First-principles data

Within r2SCAN, Bi2CuO4 (I4/mmm) is found to have a hole mass (in the ab plane) of 0.44 m_e and a hole mass (along c) of 7.5 m_e.

tetragonal NdSmO2Cl2 (P4mm) was studied in r2SCAN, where its hole mass (in the ab plane) equals 1.7 m_e and its hole mass (along c) equals 6.6 m_e.